| formula | system | theory | remark | result |
|---|---|---|---|---|
| trisilylamine adsorbed on hydroxylated bixbyite Y2O3(111), with 3.1 bridging OH per nm² | non-dissociative adsorption, θ = 0.52 nm⁻² | ωB97M-V//r²SCAN+rVV10 | not checked against measurements | adsorption energy E_ads (negative = exothermic) -1.92 eV |
| (O₂)_i in amorphous In–Ga–Zn–O (In:Ga:Zn = 2:1:2) | at a site beside a void where it rests at charge 0 as a triplet O2 molecule, with O bonded to Zn at 2.35 Å, and O bonded to In at 2.56 Å | HSE06 | a learned potential made the glass; not checked against measurements, and a related check on crystals missed; one site in one model | correlation energy U 0.17 eV |